Calculated properties

In$_{2}$PbF$_{4}$ (space group I4/mmm), two-dimensional (2D) nanosheet, N = 2 layers / HSE06 / theoretical E$_{gap}$: 1.6 eV
cadmium telluride (CdTe) (space group Pmmn), (100) surface plane, 11.5 Å slab / r²SCAN / valence band maximum below the vacuum level: 5.7 eV; vs measured: CdTe (F-43m): ionisation energy = 5.8 eV